Task: estimate the harmonic transition-state theory on rev-vdW-DF2 result for the reaction HI* → H* + I* on Ru(0001) precovered with 1.3 hfac per nm² (1.59 nm² cell, hfac: hexafluoroacetylacetonate) (remark: this method missed its lab check on clean surfaces' barriers; any barrier to entering the layer is left out; the saddle is mainly another motion than the bond's breaking).
Answer: log10 of the reactive sticking coefficient at 300 °C, neglecting site blocking by the layer 0.0

Q: What does harmonic transition-state theory on optB88-vdW//rev-vdW-DF2 give for the surface reaction CH3CH(CH3)OH_ads → CH3CH(CH2)OH_ads + H_ads on Rh(111) with 9.9 × 10¹⁴ cm⁻² of preadsorbed F (surface cell area 1.01 nm²) (remark: the same calculation in rev-vdW-DF2 missed its lab check on clean surfaces' barriers; any barrier to entering the layer is left out; may be too fast, as any rise to the separated fragments isn't counted)?
A: The log10 of the reactive sticking coefficient at 300 °C, neglecting site blocking by the layer is 0.0.

Task: estimate the harmonic transition-state theory on rev-vdW-DF2 result for the reaction HCOOH* → HCO* + OH* on Mo(321) precovered with 6.3 Br per nm² (1.11 nm² cell) (remark: this method missed its lab check on clean surfaces' barriers; any barrier to entering the layer is left out).
Answer: log10 of the reactive sticking coefficient at 300 °C, neglecting site blocking by the layer -0.1

Q: What does harmonic transition-state theory on RPBE//rev-vdW-DF2 give for the reaction Ir(C2H4)2(Cp)* → Ir(cyclo[CCHCHCHCH])(C2H4)2* + H* on Ir(111) precovered with 5.6 CO per nm² (surface cell area 1.61 nm²) (remark: any barrier to entering the layer is left out; may be too fast, as any rise to the separated fragments isn't counted)?
A: The log10 of the reactive sticking coefficient at 300 °C, neglecting site blocking by the layer is -17.1.